When trigonal In2Al2NSb3 (space group P3m1) is calculated with AM05, the density of states within about 0.2 eV of the Fermi level is 0.161 states/eV per atom.

When tetragonal SrLa2Cu (space group P4mm) (on the lattice of SrLa2Ag) is calculated with HSE03, the density of states within about 0.2 eV of the Fermi level is 1.087 states/eV per atom and the mean Fermi velocity is 2.442 10⁵ m/s.

We ran r²SCAN+rVV10+SOC on trigonal ZrWS2Te2 (space group P3m1) (on the lattice of TiWS2Te2) and found that its density of states within about 0.2 eV of the Fermi level is 0.446 states/eV per atom.

We ran r²SCAN on orthorhombic MgZr3 (space group Cmcm) and found that its density of states within about 0.2 eV of the Fermi level is 0.998 states/eV per atom, its shear modulus (Hill average) is 26.02 GPa, its Young's modulus (Hill average) is 70.32 GPa, its Poisson's ratio (Hill average) is 0.351, its longitudinal speed of sound in a polycrystal is 4.589 km/s and its transverse speed of sound in a polycrystal is 2.197 km/s.

We ran PBEsol on monoclinic GaSc2BP4 (space group Pm) and found that its density of states within about 0.2 eV of the Fermi level is 0.239 states/eV per atom, its shear modulus (Hill average) is 46.08 GPa, its Young's modulus (Hill average) is 117.0 GPa, its Poisson's ratio (Hill average) is 0.270, its longitudinal speed of sound in a polycrystal is 6.300 km/s and its transverse speed of sound in a polycrystal is 3.538 km/s.

When rhombohedral GeSi7C2 (space group R3m) (at 2 GPa) is calculated with GFN1-xTB (tight binding), the density of states within about 0.2 eV of the Fermi level is 0.069 states/eV per atom.

We ran r²SCAN+rVV10 on rhombohedral CGe2Si7 (space group R3m) and found that its density of states within about 0.2 eV of the Fermi level is 0.037 states/eV per atom.

We ran r²SCAN on Nb3Pd2 (space group I4/mmm) (-1.5% biaxial strain in the (001) plane) and found that its density of states within about 0.2 eV of the Fermi level is 0.687 states/eV per atom, its energy relative to the unstrained cell is 8.754 meV/atom and its mean in-plane stress, positive in tension is -5.973 GPa.

When cubic MgYPdAu (space group F-43m) is calculated with LDA, the density of states within about 0.2 eV of the Fermi level is 0.537 states/eV per atom, the mean Fermi velocity is 7.061 10⁵ m/s, the shear modulus (Hill average) is 20.66 GPa, the Young's modulus (Hill average) is 58.25 GPa, the elastic constant C11 is 137.2 GPa and the elastic constant C12 is 91.97 GPa.

We ran PBEsol on orthorhombic Ca3Ag2Cu (space group Cmmm) and found that its density of states within about 0.2 eV of the Fermi level is 0.740 states/eV per atom, its shear modulus (Hill average) is 19.46 GPa, its Young's modulus (Hill average) is 50.67 GPa, its Drude plasma energy (mean over directions) is 5.985 eV, its resistivity times mean free path, ρλ (mean over directions) is 9.769 10⁻¹⁶ Ω m² and its Poisson's ratio (Hill average) is 0.302.

We ran r²SCAN on Mg2Y2LuIn (space group P-3m1) (+0.75% biaxial strain in the (0001) plane) and found that its density of states within about 0.2 eV of the Fermi level is 0.723 states/eV per atom, its energy relative to the unstrained cell is 1.331 meV/atom and its mean in-plane stress, positive in tension is 1.035 GPa.

When ScPdCdZn (space group F-43m) (on the lattice of ScPdAuZn) is calculated with WC, the density of states within about 0.2 eV of the Fermi level is 0.550 states/eV per atom and the mean Fermi velocity is 5.543 10⁵ m/s.

When rhombohedral Sn2AsS (space group R-3m) (-3.6% uniaxial strain along [11-20]) is calculated with HISS, the density of states within about 0.2 eV of the Fermi level is 0.367 states/eV per atom, the mean Fermi velocity is 8.212 10⁵ m/s and the uniaxial stress, positive in tension is -1.976 GPa.

When CsCl-type LaZn (space group Pm-3m) is calculated with r²SCAN+SOC, the density of states within about 0.2 eV of the Fermi level is 1.014 states/eV per atom and the mean Fermi velocity is 3.964 10⁵ m/s.

We ran rSCAN on trigonal InGa2AsSb2 (space group P3m1) (-3% biaxial strain in the (10-10) plane) and found that its density of states within about 0.2 eV of the Fermi level is 0.042 states/eV per atom.

When TaNb3Mo4 (space group Pmmm) (+1.6% uniaxial strain along [010], other dimensions held) is calculated with LDA, the density of states within about 0.2 eV of the Fermi level is 0.630 states/eV per atom.